* VWN2 in Imm2, (100) surface, 7.0 Å film: r2SCAN+SOC DOS within ~0.2 eV of E<sub>F</sub> 0.505 states/eV per atom
* orthorhombic ordered Hf<sub>0.5</sub>Zr<sub>0.5</sub>Si in Pmc2<sub>1</sub>, (010) face, film thickness 10.5 Å: r²SCAN DOS within ~0.2 eV of E<sub>F</sub> 0.583 states/eV per atom
* orthorhombic FeNiB<sub>2</sub> in Pmc2<sub>1</sub>, (010) face, film thickness 11.7 Å: GGA-PBEsol DOS within ~0.2 eV of E<sub>F</sub> 0.512 states/eV per atom, spin polarization around the Fermi energy -23.59 %, largest atomic spin magnetic moment 1.246 μB
* 6R-CaSi2 in R-3m: PBE+D3(BJ) DOS within ~0.2 eV of E<sub>F</sub> 0.168 states/eV per atom